Computed values

- lithium calcium magnesium fluoride Li8Ca3MgF16 (P4/nmm, #129), compare: mixture: LDA against the same mixture energy above the competing phase assemblage in the local-density approximation 32 meV/atom
- CdCN2 (R-3m, #166), compare: mixture: LDA against the same mixture energy above the competing phase assemblage in the local-density approximation -17 meV/atom